With ωB97X-D3(BJ), we obtain for the transition state of the gas-phase protolysis Pt(acac)2 + HCOOH → Pt(HCOO)(acac) + Hacac (singlet path; Hacac: acetylacetone (enol), acac: acetylacetonate) an imaginary frequency magnitude of 251 cm⁻¹ and a Hirshfeld partial charge summed over the first reactant's atoms of -0.13 e.
With ωB97X-D3(BJ), we obtain for the transition state of the gas-phase reaction RuCp2 + SiCl(OSiH3)3 → RuCpCl + Si(OSiH3)3(cyclo[CHCHCHCHCH]) (singlet path; second reactant: a molecular model of a chloride; surface modeled: silica) an imaginary frequency magnitude of 108 cm⁻¹ and a Hirshfeld partial charge summed over the first reactant's atoms of 0.53 e.
Calculations on the transition state of the gas-phase protolysis MoBr4 + HI → MoBr3I + HBr (triplet path) with ωB97X-D3(BJ) yield an imaginary frequency magnitude of 114 cm⁻¹, a Hirshfeld partial charge summed over the first reactant's atoms of 0.11 e and a spin density summed over the first reactant's atoms of 1.88.
With ωB97X-D3(BJ), we obtain for the transition state of the gas-phase addition WOCl4 + NH3 → W(NH2)(OH)Cl4 (singlet path) an imaginary frequency magnitude of 709 cm⁻¹ and a Hirshfeld partial charge summed over the first reactant's atoms of -0.03 e.
Calculations on the MoF$_{6}$ + SiCl$_{4}$ → MoClF$_{5}$ + SiCl$_{3}$F ligand-exchange transition state in the gas phase (S = 0 pathway) with ωB97X-D3(BJ) yield an imaginary frequency magnitude of 77 cm⁻¹ and a Hirshfeld partial charge summed over the first reactant's atoms of 0.04 e.
Calculations on the SnCl$_{4}$ + N$_{2}$H$_{4}$ → Sn(NH$_{2}$NH)Cl$_{3}$ + HCl TS (protolysis, gas phase) (S = 0 pathway) with ωB97X-D3(BJ) yield an imaginary frequency magnitude of 253 cm⁻¹ and a Hirshfeld partial charge summed over the first reactant's atoms of -0.13 e.
Calculations on the transition structure for forming Al(CH$_{2}$)(CH$_{3}$)$_{2}$ and CH$_{4}$ from Al(CH$_{3}$)$_{3}$ and CH$_{3}$ by gas-phase abstraction (on the doublet potential energy surface) with ωB97X-D3(BJ) yield an imaginary frequency magnitude of 1655 cm⁻¹, a Hirshfeld partial charge summed over the first reactant's atoms of 0.00 e and a spin density summed over the first reactant's atoms of 0.46.
Calculations on the transition state of the gas-phase reaction Hf(CH3)2Cp2 + SiH3OH → Hf(OSiH3)(CH3)Cp2 + CH4 (singlet path; second reactant: a molecular model of a lone silanol, in its smallest model; surface modeled: silica) with ωB97X-D3(BJ) yield an imaginary frequency magnitude of 476 cm⁻¹, a length of the additional Hf-H bond between the two reactants of 2.22 Å, a Hf-H Mayer bond order (extra bond between the reactants) of 0.13 and a Hirshfeld partial charge summed over the first reactant's atoms of 0.04 e.
Calculations on the gas-phase Ni(CO)$_{3}$ + H$_{2}$ → NiH$_{2}$(CO)$_{3}$ oxidative addition transition state (singlet pathway, elementary step 2 of 2) with ωB97X-D3(BJ) yield an imaginary frequency magnitude of 591 cm⁻¹, a length of the additional C-H bond between the two reactants of 2.01 Å, a C-H Mayer bond order (extra bond between the reactants) of 0.12 and a Hirshfeld partial charge summed over the first reactant's atoms of 0.12 e.
With ωB97X-D3(BJ), we obtain for the gas-phase transition state leading from RhCl(PF3) and HCl to the oxidative-addition product RhHCl2(PF3) (reaction path with spin multiplicity 3) an imaginary frequency magnitude of 696 cm⁻¹, a Hirshfeld partial charge summed over the first reactant's atoms of 0.13 e and a spin density summed over the first reactant's atoms of 1.86.
With ωB97X-D3(BJ), we obtain for the transition structure for forming MoO$_{2}$I and SiCl$_{3}$I from MoO$_{2}$I$_{2}$ and SiCl$_{3}$ by gas-phase abstraction (on the doublet potential energy surface) an imaginary frequency magnitude of 149 cm⁻¹, a Hirshfeld partial charge summed over the first reactant's atoms of 0.01 e and a spin density summed over the first reactant's atoms of 0.32.
With ωB97X-D3(BJ), we obtain for the transition state of the gas-phase reaction HfCpCl3 + HOSiH2OSiH2OH → Hf(OSiH2OSiH2OH)Cl3 + CpH (singlet path; second reactant: a molecular model of a pair of neighbouring silanols; surface modeled: silica) (remark: another of the model's groups binds in the highest saddle, which may lie too low) an imaginary frequency magnitude of 1238 cm⁻¹, a length of the additional Hf-O bond between the two reactants of 2.35 Å, a Hf-O Mayer bond order (extra bond between the reactants) of 0.34 and a Hirshfeld partial charge summed over the first reactant's atoms of -0.13 e.
With ωB97X-D3(BJ), we obtain for the gas-phase protonolysis TS for RhCl(CO)$_{2}$ + CH$_{3}$CH(CH$_{3}$)OH → Rh(CH$_{3}$CH(CH$_{3}$)O)(CO)$_{2}$ + HCl (S = 0 pathway) an imaginary frequency magnitude of 72 cm⁻¹, a length of the additional Rh-C bond between the two reactants of 2.38 Å, a Rh-C Mayer bond order (extra bond between the reactants) of 0.20, a length of the additional Rh-H bond between the two reactants of 2.05 Å, a Rh-H Mayer bond order (extra bond between the reactants) of 0.15 and a Hirshfeld partial charge summed over the first reactant's atoms of -0.06 e.
Calculations on the TS of the silylation TaCl$_{5}$(g) + SiHCl$_{3}$(g) → Ta(SiCl$_{3}$)Cl$_{4}$(g) + HCl(g) (S = 0 pathway) with ωB97X-D3(BJ) yield an imaginary frequency magnitude of 215 cm⁻¹, a length of the additional Ta-Cl bond between the two reactants of 2.97 Å, a Ta-Cl Mayer bond order (extra bond between the reactants) of 0.23 and a Hirshfeld partial charge summed over the first reactant's atoms of -0.05 e.
With ωB97X-D3(BJ), we obtain for the transition state of the gas-phase silylation Ir(acac)(cod) + Si2H6 → Ir(SiH3)(cod) + SiH3OC(CH3)(CHC(CH3)(O)) (singlet path, step 2 of 2; acac: acetylacetonate, cod: 1,5-cyclooctadiene) an imaginary frequency magnitude of 96 cm⁻¹, a length of the additional Ir-Si bond between the two reactants of 2.69 Å, an Ir-Si Mayer bond order (extra bond between the reactants) of 0.45 and a Hirshfeld partial charge summed over the first reactant's atoms of 0.14 e.
With ωB97X-D3(BJ), we obtain for the RhCl(CO)$_{2}$ + SiH(CH$_{3}$)$_{3}$ → RhH(CO)$_{2}$ + SiCl(CH$_{3}$)$_{3}$ ligand-exchange transition state in the gas phase (singlet pathway, elementary step 1 of 2) an imaginary frequency magnitude of 42 cm⁻¹, a length of the additional Rh-Si bond between the two reactants of 2.36 Å, a Rh-Si Mayer bond order (extra bond between the reactants) of 0.76 and a Hirshfeld partial charge summed over the first reactant's atoms of -0.02 e.
Calculations on the transition state of the gas-phase reaction Al(CH3CH(CH3)O)(CH3)2 + Si(OOH)(OSiH3)3 → Al(OOSi(OSiH3)3)(CH3CH(CH3)O)(CH3) + CH4 (singlet path; second reactant: a molecular model of a hydroperoxide; surface modeled: silica) with ωB97X-D3(BJ) (remark: another of the model's groups binds in the highest saddle, which may lie too low) yield an imaginary frequency magnitude of 1189 cm⁻¹, a length of the additional Al-H bond between the two reactants of 1.84 Å, an Al-H Mayer bond order (extra bond between the reactants) of 0.14, a length of the additional Al-O bond between the two reactants of 1.87 Å, an Al-O Mayer bond order (extra bond between the reactants) of 0.61 and a length of the additional O-Si bond between the two reactants of 1.95 Å.
Calculations on the transition state of the gas-phase silylation Cu(Me-amd) + SiH4 → Cu(SiH3) + HMe-amd (singlet path; HMe-amd: N,N'-dimethylacetamidine, Me-amd: N,N'-dimethylacetamidinate) with ωB97X-D3(BJ) yield an imaginary frequency magnitude of 1118 cm⁻¹, a length of the additional Cu-H bond between the two reactants of 1.64 Å, a Cu-H Mayer bond order (extra bond between the reactants) of 0.38 and a Hirshfeld partial charge summed over the first reactant's atoms of 0.12 e.
With ωB97X-D3(BJ), we obtain for the transition state of the gas-phase protolysis Rh(cod)Cp + CH3OH → Rh(CH3O)(cod) + CpH (singlet path; cod: 1,5-cyclooctadiene) an imaginary frequency magnitude of 701 cm⁻¹ and a Hirshfeld partial charge summed over the first reactant's atoms of 0.13 e.
With ωB97X-D3(BJ), we obtain for the TaF$_{5}$ + HCl → TaClF$_{4}$ + HF TS (protolysis, gas phase) (S = 0 pathway) an imaginary frequency magnitude of 624 cm⁻¹ and a Hirshfeld partial charge summed over the first reactant's atoms of -0.06 e.
Calculations on the transition state of the gas-phase reaction Hf(CH3)2Cp2 + cyclo[CH2SiH2CH2SiH2] → Hf(CH2SiH2CH2SiH2(cyclo[CHCHCHCHCH]))(CH3)2Cp (singlet path; second reactant: a molecular model of a carbosilane ring of two Si; surface modeled: a low-k organosilicate) with ωB97X-D3(BJ) (remark: another of the model's groups binds in the highest saddle, which may lie too low) yield an imaginary frequency magnitude of 149 cm⁻¹, a length of the additional Hf-Si bond between the two reactants of 2.91 Å, a Hf-Si Mayer bond order (extra bond between the reactants) of 0.30, a length of the additional Hf-H bond between the two reactants of 2.14 Å, a Hf-H Mayer bond order (extra bond between the reactants) of 0.21 and a length of the additional C-Si bond between the two reactants of 2.45 Å.
With ωB97X-D3(BJ), we obtain for the transition state of the gas-phase oxidative addition Rh(EtCp) + H2 → RhH2(EtCp) (triplet path, step 2 of 2) an imaginary frequency magnitude of 1112 cm⁻¹, a Hirshfeld partial charge summed over the first reactant's atoms of 0.23 e and a spin density summed over the first reactant's atoms of 1.94.
With ωB97X-D3(BJ), we obtain for the transition state of the gas-phase reaction Si(CH3)2(N(CH3)2)2 + Si(O)(OSiH3)3 → Si(CH2)(CH3)(N(CH3)2)2 + Si(OH)(OSiH3)3 (doublet path; second reactant: a molecular model of a non-bridging oxygen, which is an Si-O radical; surface modeled: silica) an imaginary frequency magnitude of 264 cm⁻¹, a Hirshfeld partial charge summed over the first reactant's atoms of 0.14 e and a spin density summed over the first reactant's atoms of 0.27.
Calculations on the transition state of the gas-phase ligand exchange WH2Cp2 + Al(CH3)2Cl → WHCp2Cl + AlH(CH3)2 (singlet path) with ωB97X-D3(BJ) yield an imaginary frequency magnitude of 394 cm⁻¹, a length of the additional W-Al bond between the two reactants of 3.56 Å, a W-Al Mayer bond order (extra bond between the reactants) of 0.18 and a Hirshfeld partial charge summed over the first reactant's atoms of 0.38 e.